LaIrRhAs₂ (P4/nmm, tetragonal), (100) surface, 4.3 Å slab / rev-vdW-DF2 / DOS within ~0.2 eV of EF: 0.442 states/eV per atom
SrAl, (112̄0)-oriented film, approximately 9 Å thick, with Ga on the outermost Al sites / HSE06 / DOS within ~0.2 eV of EF: 0.737 states/eV per atom
InSn₂Sb (I4̄2d, tetragonal), (110) surface, 9.3 Å slab / HSE06 / DOS within ~0.2 eV of EF: 0.105 states/eV per atom
Ca6Pd2Ge (P-62m), (10-10) surface, 20.1 Å film / PBEsol / DOS within ~0.2 eV of EF: 0.762 states/eV per atom
Ba₄Au₃, (101̄1)-oriented film, film thickness ~9 Å / r2SCAN / DOS within ~0.2 eV of EF: 0.926 states/eV per atom
barium iridate (P6₃mc, hexagonal) / mBEEF / DOS within ~0.2 eV of EF: 0.500 states/eV per atom
CoFe (Pm-3m) / HSE06 / DOS within ~0.2 eV of EF: 0.137 states/eV per atom / spin polarisation near the Fermi level: 51.55 % / largest on-site spin moment: 3.289 Bohr magnetons; vs measured: ordered moment 2.8 μB (for Fe, ordered alloy, approximate, neutron diffraction and magnetization)
Co₅CuGa₄ (P4/mmm, tetragonal) / HSE06 / DOS within ~0.2 eV of EF: 0.302 states/eV per atom / spin polarisation near the Fermi level: -12.81 % / largest on-site spin moment: 1.835 Bohr magnetons
Sc4Bi2O (I4/mmm), (100) surface, 10.7 Å film / r2SCAN / DOS within ~0.2 eV of EF: 0.874 states/eV per atom
FePd₃Cu (Cmcm, orthorhombic), (001) surface, 7.7 Å slab / r2SCAN / DOS within ~0.2 eV of EF: 0.600 states/eV per atom / spin polarisation near the Fermi level: -56.80 % / largest on-site spin moment: 3.603 Bohr magnetons
Zr₃Ti₃SiAs₂ (P6̄2m, hexagonal), (101̄0) surface, 12.0 Å slab / r²SCAN+SOC / DOS within ~0.2 eV of EF: 0.830 states/eV per atom
Y₃IrPd₂Al₃ (P6̄2m, hexagonal), (101̄0) surface, 6.0 Å slab / HISS / DOS within ~0.2 eV of EF: 0.416 states/eV per atom
copper germanide (P6₃/mmc, hexagonal), (0001) surface, 12.5 Å slab / PBEsol / DOS within ~0.2 eV of EF: 0.299 states/eV per atom
MnFe₂Ni₂ (P4/mmm, tetragonal), (110) surface, 5.2 Å slab / PBEsol (remark: doubtful) / DOS within ~0.2 eV of EF: 1.093 states/eV per atom / spin polarisation near the Fermi level: -51.32 % / largest on-site spin moment: 3.785 Bohr magnetons
LiBa₂RuO₆ (Fm3̄m, cubic) / PBEsol / DOS within ~0.2 eV of EF: 0.513 states/eV per atom / spin polarisation near the Fermi level: 12.58 % / largest on-site spin moment: 0.122 Bohr magnetons
Cr₂Pd₆Ni (Fmmm, orthorhombic) / r2SCAN (remark: not the ground state) / DOS within ~0.2 eV of EF: 1.046 states/eV per atom / spin polarisation near the Fermi level: 34.09 % / largest on-site spin moment: 3.091 Bohr magnetons